- MoICl3 (Cc): r2SCAN+U+rVV10 site moments (Mo) 1.89 μB, site moments (I) -0.41 μB